First-principles data

At the LDA level, orthorhombic HfTaNb intermetallic [Imma, no. 74] shows a formation energy per atom of 0.07 eV per atom.
At the MS0 level, trigonal hafnium platinum telluride (Hf2PtTe6) [P-3m1, no. 164] (remark: doubtful: it includes the strain energy of another functional's geometry) shows a formation energy per atom of -0.70 eV per atom.